Computed values

Within HSE06, La2TiZnAs2O2 (P-4m2) (+0.75% uniaxial strain along [100]) is found to have a density of states within about 0.2 eV of the Fermi level of 0.349 states/eV per atom, an energy relative to the unstrained cell of 0.402 meV/atom and a uniaxial stress, positive in tension of 0.959 GPa.
Within r2SCAN, orthorhombic barium metasilicate (-1.2% (100) biaxial strain) is found to have a mean electron mass of 0.43 m_e.
Within HSE06, CsRbH2Cl4 (I422, No. 97) is found to have an energy of formation of -1.33 eV/atom.
Within r2SCAN+D3(BJ), C16H22Br6F2As2Sn (P-1, No. 2) is found to have a mean electron mass of 1.81 m_e.
BaPb2 (P6/mmm, No. 191) was studied in r2SCAN, where its volume equals 39.5 Å³/atom.
niobium(IV) carbide (P6_3/mmc, No. 194) was studied in HSE06, where its energy of formation equals -0.68 eV/atom. In the lab, NbC (fcc, Fm-3m) shows a formation enthalpy of -140.6 kJ/mol (298 K).
C10H7Sb3 (P-1, No. 2) was studied in r2SCAN+D3(BJ) (remark: doubtful), where its hole mass (harmonic mean over directions) equals 0.742 m_e.
Within PBEsol, Zr2TiCo3Cu6 (Fmmm, No. 69) (-1.6% (001) biaxial strain) is found to have a density of states within about 0.4 eV of the Fermi level of 0.389 states/eV per atom, an energy relative to the unstrained cell of 4.270 meV/atom and a mean in-plane stress, positive in tension of -3.181 GPa.